Sc3Al2N5 [R-3m], +3% biaxial strain in the (0001) plane, other dimensions held / HSE06 hybrid DFT (remark: without LO-TO splitting) / highest optical phonon frequency at Γ 728 1/cm
AgPtTi6 [Pm-3, No. 200] / GGA-PBEsol (remark: without LO-TO splitting) / highest optical phonon frequency at Γ 293 1/cm
PbTe3 [P4/mmm, No. 123] / DFT-LDA (remark: without LO-TO splitting) / highest optical phonon frequency at Γ 140 1/cm
SnInAgMg [Cm, No. 8] / GGA-PBEsol (remark: without LO-TO splitting) / highest optical phonon frequency at Γ 218 1/cm
CsC2O2 [C2/m, No. 12], +2.4% uniaxial strain along [010] / GGA-PBEsol (remark: without LO-TO splitting) / highest optical phonon frequency at Γ 1773 1/cm
ScGd3O [Pm-3m, No. 221] / HSE06 hybrid DFT (remark: not the ground state; without LO-TO splitting) / highest optical phonon frequency at Γ 254 1/cm
ZnGaZr4C2 [P-6m2, No. 187] / HSE03 (remark: without LO-TO splitting) / highest optical phonon frequency at Γ 575 1/cm
GaPd4 [Cmmm, No. 65], on the lattice of Pd4Si / GGA-PBEsol (remark: without LO-TO splitting) / highest optical phonon frequency at Γ 276 1/cm
MoNiAl2 [Fm-3m], +1% biaxial strain in the (001) plane / HSE06 hybrid DFT (remark: without LO-TO splitting) / highest optical phonon frequency at Γ 329 1/cm
GaAu2BaGe [I-4m2, No. 119], -0.75% biaxial strain in the (110) plane / SevenNet-0 (machine-learned potential) (remark: without LO-TO splitting) / highest optical phonon frequency at Γ 145 1/cm
CoBaO2 [Cmcm, No. 63] / MACE-MPA-0 (machine-learned potential) (remark: doubtful: it relaxed to a cell whose proportions differ from the given one's by over 8%; without LO-TO splitting) / highest optical phonon frequency at Γ 511 1/cm
Pt2IBr3 [P1], -2% biaxial strain in the (001) plane / GGA-PBEsol (remark: without LO-TO splitting) / highest optical phonon frequency at Γ 245 1/cm
Al2PdCuHf2 [C2/m, No. 12] / r2SCAN meta-GGA (remark: without LO-TO splitting) / highest optical phonon frequency at Γ 442 1/cm
CdAt2 [R-3m, No. 166], at 1 GPa / r2SCAN+D3(BJ) (remark: without LO-TO splitting) / highest optical phonon frequency at Γ 125 1/cm
Ta2O5 (tantala) [Cmmm, No. 65] / optPBE-vdW (remark: without LO-TO splitting) / highest optical phonon frequency at Γ 835 1/cm
SnHfSr2O6 [C2/m, No. 12] / MACE-MPA-0 (machine-learned potential) (remark: without LO-TO splitting) / highest optical phonon frequency at Γ 734 1/cm